DFT results

Crystal; Symmetry; Theory; 400–700 nm absorption cross section per volume of a sphere in water in the small-particle limit [μm²/μm³]; 700–1350 nm absorption cross section per volume of a sphere in water in the small-particle limit [μm²/μm³]
Nb8RhSi2Sb4; I-42m, No. 121; r2SCAN; 13; 4.0
Y6CuZn5; Cmmm, No. 65; r2SCAN; 17; 7.7
Sc3ZnC2; P63/mmc; r2SCAN; 23; 5.1
Pd4Ag; Immm; r2SCAN; 18; 3.6
Sr2AuO3; Immm, No. 71; r2SCAN; 21; 1.6
Ca2Ga3Al2; C2/m, No. 12; r2SCAN; 11; 4.0
Ti4AsTe5; C2/m; r2SCAN; 15; 7.0
Pd6AuH3; P1; r2SCAN; 21; 4.8